Formula & Symmetry & System & Method & Remark & Unpaired electrons (charge +1) & Unpaired electrons (charge 0) \\
\hline
ScAlTeO6 & P-31c & Al on Sc's site & r2SCAN with HSE06 band edges & further charges may be stable & 1 & 0.00 \\